SrBiO3 [P2_1/c] by a photodiode's simulation (drift-diffusion, with HSE06's gap and AMSET on r2SCAN's bands) → bandwidth-efficiency product 0.00 GHz, quantum efficiency at a wavelength of 580 nm 0.00 %